Compound; System; Method; Remark; Result
an O vacancy with added 2 H near the interface of Al2O3 on As-terminated In0.5Ga0.5As(001); 1.0 Å into the amorphous Al2O3 from interface 1, the upper As-terminated (001) face of In0.5Ga0.5As against Al2O3; HISS; "one site in one model; one charge is only metastable; the glass itself may hold the carrier; includes a wider rearrangement of the stack; the same calculation in HSE06 missed its lab check"; "Fermi level position above the In0.5Ga0.5As VBM where the stable charge state changes between 0 and -1 1.47 eV; Fermi level position above the In0.5Ga0.5As VBM where the stable charge state changes between 0 and -2 0.96 eV"
In_P point defect near the interface of a coherent In0.5Ga0.5As epilayer on InP(001); d = 5.2 Å from interface 1 into InP, NN: 4 In; HSE06; "one site in one model; one charge is only metastable; not converged with the cell's size; this method missed its lab check"; "Fermi level position above the In0.5Ga0.5As VBM where the stable charge state changes between +2 and +1 -0.21 eV; thermodynamic transition level (+2/+1), energy below the conduction band edge of In0.5Ga0.5As 0.72 eV; Fermi level position above the InP VBM where the stable charge state changes between +2 and +1 0.25 eV; thermodynamic transition level (+2/+1), energy below the conduction band edge of InP 1.07 eV"